First-principles data

| compound | system | method | remark | q(E_F = E_VBM), a-In2O3 [e] | stable charge state at the CBM of amorphous In2O3 [e] |
|---|---|---|---|---|---|
| O vacancy with Mg in place of Hf beside it near the interface of amorphous HfO2 on amorphous In2O3 | d_int = 0.6 Å (in a-In2O3, from interface #1) | r2SCAN | one site in one model; shallow levels aren't counted; a nearby site is lower; a lower state of another sort isn't counted | 2 | 0.00 |